Calculated properties

CdBr2 (P6_3mc), ultrathin sheet, N = 4 layers
functional: mTASK
m_e*: 0.47 m0

CaMgC3 (Pmn2_1)
functional: PET-MAD-S 1.6 (machine-learned potential)
elastic Debye temperature θ_D: 521.1 K